Computed values

Formula; Space group; Method; Remark; Result
InCdBiBr6; P312; DFT (r2SCAN); -; "direction-averaged hole mass m_h (harmonic mean) 0.693 mₑ; highest zone-center phonon frequency of the computed cell 152.3 cm-1"
Ca4GeTe5; I4/mmm; DFT (r2SCAN); -; direction-averaged hole mass m_h (harmonic mean) 0.172 mₑ
MgSb2O6; C2/m; optB88-vdW; -; direction-averaged hole mass m_h (harmonic mean) 3.320 mₑ
LiLuS2; I41/amd; DFT-PBEsol; -; "direction-averaged hole mass m_h (harmonic mean) 0.506 mₑ; G_VRH 43.99 GPa; isotropic Young's modulus in the Voigt–Reuss–Hill (VRH) scheme 107.1 GPa; elastic constant C11 177.6 GPa; elastic constant C12 30.57 GPa"
Rb2Pd3Se4; Fmmm; rMS-RPBEl; doubtful; direction-averaged hole mass m_h (harmonic mean) 1.625 mₑ
ordered Ga0.8Al0.2N; I-4; mTASK; -; direction-averaged hole mass m_h (harmonic mean) 0.454 mₑ
MgSiF6; Fm-3m; DFT (LDA); doubtful; direction-averaged hole mass m_h (harmonic mean) 2.671 mₑ
Y2BiSbS6; Pm; DFT-PBEsol; doubtful; direction-averaged hole mass m_h (harmonic mean) 0.641 mₑ
CaPb4Se4S; I4/m; DFT (r2SCAN); -; "direction-averaged hole mass m_h (harmonic mean) 0.287 mₑ; highest zone-center phonon frequency of the computed cell 192.6 cm-1; mixing enthalpy with respect to I4/m CaPb4S5 and I4/m CaPb4Se5 4.487 meV/atom"
Mg3HgO4; P-6m2; DFT (r2SCAN); doubtful: the gap is so narrow that the bands may be inverted; direction-averaged hole mass m_h (harmonic mean) 0.308 mₑ
KRbH2I4; I422; DFT-PBEsol; -; "direction-averaged hole mass m_h (harmonic mean) 0.732 mₑ; G_VRH 5.22 GPa; isotropic Young's modulus in the Voigt–Reuss–Hill (VRH) scheme 13.38 GPa; highest zone-center phonon frequency of the computed cell 897.6 cm-1; mixing enthalpy with respect to I4/mcm RbHI2 and I4/mcm KHI2 1.942 meV/atom; ν (Hill average) 0.281"
KGaH2; Cmcm; DFT (r2SCAN); doubtful; direction-averaged hole mass m_h (harmonic mean) 0.299 mₑ
TlCdRhCl6; P312; DFT (r2SCAN); doubtful: two programs disagree under PBEsol; direction-averaged hole mass m_h (harmonic mean) 4.156 mₑ
ordered Mg0.5Hg0.5S; P-4m2; DFT-PBEsol; -; "direction-averaged hole mass m_h (harmonic mean) 0.343 mₑ; G_VRH 16.69 GPa; isotropic Young's modulus in the Voigt–Reuss–Hill (VRH) scheme 45.73 GPa; elastic constant C11 90.11 GPa; elastic constant C12 38.84 GPa"
LaSbO4; C2/c; DFT (LDA); doubtful; direction-averaged hole mass m_h (harmonic mean) 2.285 mₑ
Mg2Cd2STe3; Pmm2; r2SCAN+D4+SOC; -; direction-averaged hole mass m_h (harmonic mean) 0.349 mₑ
LiHgSeI; R3m; r2SCAN-L; -; direction-averaged hole mass m_h (harmonic mean) 0.165 mₑ
GaPOS3; P1; r2SCAN+rVV10; doubtful; direction-averaged hole mass m_h (harmonic mean) 1.204 mₑ
Rb2ZnCl4; I4/mmm; DFT-PBEsol; -; "direction-averaged hole mass m_h (harmonic mean) 0.860 mₑ; G_VRH 9.66 GPa; isotropic Young's modulus in the Voigt–Reuss–Hill (VRH) scheme 25.29 GPa; elastic constant C11 38.71 GPa; elastic constant C12 9.45 GPa"
CsSc2F7; Cmmm; DFT (r2SCAN); -; direction-averaged hole mass m_h (harmonic mean) 2.747 mₑ
Sr2YAgF8; I4/mmm; DFT-PBEsol; doubtful; direction-averaged hole mass m_h (harmonic mean) 6.531 mₑ
LiSrAs; P4/nmm; DFT (LDA); -; "direction-averaged hole mass m_h (harmonic mean) 0.248 mₑ; G_VRH 33.71 GPa; isotropic Young's modulus in the Voigt–Reuss–Hill (VRH) scheme 81.93 GPa; elastic constant C11 102.6 GPa; elastic constant C12 18.24 GPa"
CsLi2TeCl; I4mm; DFT (LDA); -; direction-averaged hole mass m_h (harmonic mean) 0.935 mₑ
ZrPt2S6; C2/m; rVV10; -; direction-averaged hole mass m_h (harmonic mean) 1.270 mₑ
RbInO2; R-3m; r2SCAN+D4; doubtful; direction-averaged hole mass m_h (harmonic mean) 1.352 mₑ
ScY2AlO6; C2/m; SG4; -; direction-averaged hole mass m_h (harmonic mean) 1.037 mₑ
RbHSe; P2_1/m; DFT-PBEsol; -; direction-averaged hole mass m_h (harmonic mean) 0.792 mₑ
Al5P3Se3; Pmm2; DFT (LDA); -; direction-averaged hole mass m_h (harmonic mean) 0.686 mₑ
Be4SO3; Cm; DFT-PBEsol; doubtful; direction-averaged hole mass m_h (harmonic mean) 0.492 mₑ
AgIn2Ga3S4Se4; P2; DFT-PBEsol; doubtful: the gap is so narrow that the bands may be inverted; direction-averaged hole mass m_h (harmonic mean) 0.791 mₑ
Hf2PtSe6; R-3; r2SCAN+D3(BJ); -; direction-averaged hole mass m_h (harmonic mean) 0.354 mₑ
TlIn3H4Se4; P1; DFT-PBEsol; -; direction-averaged hole mass m_h (harmonic mean) 1.851 mₑ